Computed values

## CoO12Sc6 [R-3]
DFT (r2SCAN) results
lowest optical phonon frequency at Γ (imaginary shown as negative): 41.36 cm⁻¹

## CdGaInS2Te2 [P1], on the lattice of ZnInGaTe2S2
DFT (r2SCAN) results
lowest optical phonon frequency at Γ (imaginary shown as negative): 56.10 cm⁻¹
average ε∞: 7.454
long-wavelength index of refraction (isotropic average): 2.730

## cubic spinel Ge3N4, -2% uniaxial strain along [001]
DFT (r2SCAN) results
lowest optical phonon frequency at Γ (imaginary shown as negative): 146.7 cm⁻¹

## orthorhombic Sb2Se3 [Pnma], -3% biaxial strain in the (010) plane
SevenNet-0+D3(BJ) (machine-learned potential) results
lowest optical phonon frequency at Γ (imaginary shown as negative): 21.02 cm⁻¹

## Al2Fe3Ga [P4/mmm], -2.4% biaxial strain in the (001) plane
DFT (r2SCAN) results
remark: doubtful: it relaxed to a cell whose proportions differ from the given one's by over 8%
lowest optical phonon frequency at Γ (imaginary shown as negative): -488.1 cm⁻¹

## ordered AuIn0.5Al0.5SSe [C2]
DFT (r2SCAN) results
lowest optical phonon frequency at Γ (imaginary shown as negative): 23.88 cm⁻¹
average ε∞: 6.842
long-wavelength index of refraction (isotropic average): 2.616

## AuIn2Pd [P-3m1], +3% biaxial strain in the (0001) plane, other dimensions held
PET-OMat-S (machine-learned potential) results
lowest optical phonon frequency at Γ (imaginary shown as negative): 64.79 cm⁻¹

## ClOTl [Pmmn]
r2SCAN+D3(BJ) results
lowest optical phonon frequency at Γ (imaginary shown as negative): 56.70 cm⁻¹
average κL at room temperature: 3.578 W/mK
average κL at room temperature (isotopically pure): 3.593 W/mK

## HgNi2Sc3 [P4/mmm]
SevenNet-l3i5 (machine-learned potential) results
lowest optical phonon frequency at Γ (imaginary shown as negative): 50.24 cm⁻¹

## K2PbSTe [P21/m], +2.4% shear strain between [100] and [010]
DFT (r2SCAN) results
lowest optical phonon frequency at Γ (imaginary shown as negative): 35.59 cm⁻¹
average ε∞: 5.010
long-wavelength index of refraction (isotropic average): 2.238

## AlBaFGe [P4/nmm]
HSE03 results
lowest optical phonon frequency at Γ (imaginary shown as negative): 63.77 cm⁻¹

## BaSrZnB2O6 [Cm]
r2SCAN+D3(BJ) results
lowest optical phonon frequency at Γ (imaginary shown as negative): 97.23 cm⁻¹
average ε∞: 3.318
long-wavelength index of refraction (isotropic average): 1.821

## ilmenite-type MnNiO3 [R-3]
DFT (r2SCAN) results
lowest optical phonon frequency at Γ (imaginary shown as negative): 196.9 cm⁻¹

## IF5 [Cmc21]
DFT (LDA) results
lowest optical phonon frequency at Γ (imaginary shown as negative): -60.02 cm⁻¹

## NbSbTi [I4/mmm]
DFT (PBEsol) results
lowest optical phonon frequency at Γ (imaginary shown as negative): 93.57 cm⁻¹

## AgBa4C2LiO10 [I-42m]
MACE-MPA-0 (machine-learned potential) results
lowest optical phonon frequency at Γ (imaginary shown as negative): 29.54 cm⁻¹

## F6IrNa [R-3], -1.5% uniaxial strain along [1-100]
DFT (r2SCAN) results
remark: doubtful: the cells may be in different spin or electronic states, so their differences needn't come from the stated change
lowest optical phonon frequency at Γ (imaginary shown as negative): 82.57 cm⁻¹

## Mg3OSi [Pm-3m]
DFT (r2SCAN) results
lowest optical phonon frequency at Γ (imaginary shown as negative): 176.4 cm⁻¹

## L10 FeNi [P4/mmm], +1% biaxial strain in the (110) plane
EAM (force field) results
lowest optical phonon frequency at Γ (imaginary shown as negative): 320.7 cm⁻¹

## ClLaO4Sb2 [P4/mmm]
DFT (PBEsol) results
lowest optical phonon frequency at Γ (imaginary shown as negative): 60.44 cm⁻¹
average ε∞: 6.529
long-wavelength index of refraction (isotropic average): 2.555

## WRu5Al4 [P4/mmm]
SevenNet-l3i5 (machine-learned potential) results
lowest optical phonon frequency at Γ (imaginary shown as negative): 38.13 cm⁻¹

## Al2BNP2 [Cm], on the lattice of Ga2BNP2
DFT (r2SCAN) results
lowest optical phonon frequency at Γ (imaginary shown as negative): 193.4 cm⁻¹

## BiLaO6Sc2 [R3], on the lattice of LaBiAl2O6
CAM-B3LYP+SOC results
lowest optical phonon frequency at Γ (imaginary shown as negative): 73.20 cm⁻¹

## NbMoRu [P4/nmm]
hybrid DFT (HSE06) results
lowest optical phonon frequency at Γ (imaginary shown as negative): 73.69 cm⁻¹